Compound & System & Method & Remark & ¹⁷O quadrupolar coupling constant C_Q [MHz] & Asymmetry parameter η of the electric field gradient tensor \\
\hline
low-density non-crystalline InGaZnO$_4$ (mass density 5.53 g/cm³) & O atom (bonded to 1 Ga and 2 Zn; 3.29 Å from the defect) at an O vacancy holding two H (charge 0; as two H on metals; the missing O was bonded to 1 Ga and 2 Zn; nearest metals Zn at 1.7 Å, Ga at 2.2 Å, Zn at 2.6 Å, Zn at 3.3 Å and Ga at 3.7 Å) & r2SCAN meta-GGA & such values missed their lab check; a learned potential made the glass; includes a lasting rearrangement of the glass & 5.80 & 0.40 \\